oxygen vacancy near the a-Y₂O₃/a-SiO₂ interface, a-SiO₂ side, 1.3 Å from interface 1, local coordination 2 Si + 1 Y by TASK (remark: one site in one model; a metastable level in HSE06; includes a wider rearrangement of the stack; not converged with the cell's size; the same calculation in HSE06 missed its lab check) => +2/+1 CTL referenced to the VBM of amorphous Y₂O₃ 2.19 eV, +1/0 CTL referenced to the VBM of amorphous Y₂O₃ 0.69 eV